Computed values

Cu4Zn2Ge2S4Te3Se (space group P1); PET-OMAD-S (machine-learned potential); transverse sound velocity v<sub>t</sub> of the polycrystalline aggregate: 2.280 km/s; Debye temperature from elastic constants: 273.5 K
Zn2Cl3Br (space group Pmm2), S substituting for Cl (site 3 of 3), 1 in 12; LDA; total magnetic moment per cell: 0.999 μ_B; maximum spin magnetic moment on a single atom: 0.423 μ_B
Ti<sub>2</sub>Ni<sub>3</sub> (space group Cmcm, orthorhombic), (001) surface plane, t<sub>film</sub> = 4.3 Å; r2SCAN; calculated energy gap: 0.0 eV
VS<sub>2</sub>N<sub>3</sub>Br<sub>2</sub> (space group P-1, triclinic), neutral bromine vacancy (Vac<sub>Br</sub>) (1-fold site), 32-site supercell; DD-r2SCANH; total magnetic moment per cell: 1 μ_B; maximum spin magnetic moment on a single atom: 1.184 μ_B
Mg<sub>4</sub>Ni<sub>2</sub>PdCu (space group C2/m, monoclinic); r2SCAN; density of electronic states g(E) within roughly 0.4 eV on either side of the Fermi level: 0.446 states/eV per atom; E<sub>mix</sub> (ref. Mg<sub>4</sub>Pd<sub>3</sub>Cu and Mg<sub>4</sub>Ni<sub>3</sub>Cu, both R-3m): 8.502 meV per atom
NbRh2Zn (space group I4/mmm); optB88-vdW (remark: doubtful: it includes the strain energy of another functional's geometry); E<sub>form</sub>: -0.5 eV atom⁻¹
Y5CN4 (space group R-3m), neutral C interstitial, 30-atom cell, from the pure elements; SG4 (remark: doubtful: it includes the strain energy of another functional's geometry); defect formation energy: -1.5 eV
tetragonal tungstic oxide (space group P4/ncc, tetragonal), substitutional iridium on the tungsten site (Ir<sub>W</sub>), 1 out of 8; AM05 (remark: doubtful: the moment doesn't fit the electron count, so bands are partly filled on this k-mesh); total magnetic moment per cell: 1.222 μ_B; maximum spin magnetic moment on a single atom: 0.491 μ_B
yttrium tetraboride (space group P4/mbm, tetragonal), substitutional zirconium on the yttrium site (Zr<sub>Y</sub>), 1 out of 8; optB88-vdW (remark: doubtful: it includes the strain energy of another functional's geometry); energy of substitution: 1.0 eV
SrAu<sub>2</sub>Ge<sub>2</sub> (space group P4/nmm, tetragonal); r2SCAN; length of lattice vector a: 4.483 angstrom; unit-cell edge length c: 10.71 angstrom; density: 9.672 g/cc; avg. NN distance r<sub>NN</sub>: 2.755 angstrom; separation of the closest pair of atoms: 2.541 angstrom; vs measured: SrAu2Ge2 (ThCr2Si2 type, I4/mmm): density 9.89 g/cm³ (X-ray density, X-ray diffraction)
CaNi<sub>3</sub>Al<sub>2</sub> (space group P6/mmm, hexagonal), substitutional strontium on the calcium site (Sr<sub>Ca</sub>), 1 out of 6; r2SCAN; density of electronic states g(E) within roughly 0.4 eV on either side of the Fermi level: 0.421 states/eV per atom
Bi2Al4O9 (space group Pbam), Ga substituting for Al (6-fold site), 1 in 8; HSEsol; calculated largest gap near E<sub>F</sub>: 4.117 eV; calculated energy gap between occupied and unoccupied states: 4.117 eV
Ag3MnF7 (space group Cm), (010) surface, 10.6 Å film; r2SCAN; magnetization M: 0.3 μ_B/atom
LuCoH<sub>3</sub> (space group Cmcm, orthorhombic), (100) surface plane, t<sub>film</sub> = 3.5 Å; PBEsol; surface formation energy: 1.5 J m-2
CsCdTlCl<sub>6</sub> (space group P312, trigonal), (11-20) surface plane, t<sub>film</sub> = 13.6 Å; HSE06; electron affinity χ: 4.8 eV
IrGe (space group Pnma), (100) surface, 5.6 Å film; PET-OMat-S (machine-learned potential); surface formation energy: 2.0 J m-2
Mn<sub>5</sub>FeCo<sub>6</sub> (space group Cmmm, orthorhombic), neutral cobalt vacancy (V<sub>Co</sub>) (next to 2 Fe and 6 Mn), 36-site supercell; r2SCAN+rVV10; density of electronic states g(E) within roughly 0.4 eV on either side of the Fermi level: 0.835 states/eV per atom; spin polarization P close to the Fermi level: 42.33 %; total magnetic moment per cell: 74.45 μ_B; maximum spin magnetic moment on a single atom: 3.243 μ_B
MgIn<sub>2</sub>As<sub>2</sub>, film with its surfaces parallel to the (10-10) planes, around 10 Å in thickness, indices relative to the ordered structure's axes; WC; electron work function: 4.8 eV
Ca2AgCu3P4 (space group P-4m2), Sb substituting for P (site 3 of 3), 25% Sb; r2SCAN+SOC; density of electronic states g(E) within roughly 0.4 eV on either side of the Fermi level: 0.325 states/eV per atom
Zn<sub>2</sub>GeSi<sub>2</sub>O<sub>8</sub> (space group P-1, triclinic), neutral oxygen vacancy (V<sub>O</sub>) (site 4 of 4), 26-site supercell; WC; calculated largest gap near E<sub>F</sub>: 2.069 eV; calculated energy gap between occupied and unoccupied states: 2.069 eV
CoAsTe (space group P2<sub>1</sub>3, cubic), (001) surface plane, t<sub>film</sub> = 14.8 Å; r2SCAN+rVV10; surface formation energy: 1.1 J m-2
Au<sub>6</sub>Si (space group P4/mmm, tetragonal), substitutional platinum on the gold site (Pt<sub>Au</sub>) (site 2 of 3), 1 out of 24; r2SCAN+SOC; energy of substitution: 0.3 eV
Pd<sub>2</sub>In<sub>3</sub> (space group P-3m1, trigonal), substitutional cadmium on the indium site (Cd<sub>In</sub>) (6-fold site), 1 out of 18; r2SCAN; density of electronic states g(E) within roughly 0.4 eV on either side of the Fermi level: 0.268 states/eV per atom
Ge<sub>3</sub>Si<sub>5</sub> (space group I-42m, tetragonal), substitutional arsenic on the germanium site (As<sub>Ge</sub>) (site 1 of 2), 1 out of 24; optB88-vdW (remark: doubtful: it includes the strain energy of another functional's geometry); energy of substitution: 0.6 eV